With r²SCAN, we obtain for Tc incorporated on the Al sublattice in corundum (alumina) (charge -2, atom: Al with 6 O at 1.91 to 1.96 Å, 2.5 Å from the defect) an Al Bader charge q (ground state) of 2.51 e and a change in Al Bader charge relative to the perfect crystal of 0.00 e.